Formula	Symmetry	System	Theory	Remark	Defect formation energy with EF halfway between the VBM and CBM [eV]
BaSnGe3O9	P-6c2	O vacancy, site 6k at 0.4 0.27 0.25, in the growth that favours it most	r2SCAN with HSE06 band edges	further charges may be stable; The perfect crystal gains by a distortion that a defect or a carrier set off in another calculation, so it is probably unstable at 0 K, and these numbers are for the undistorted form	0.61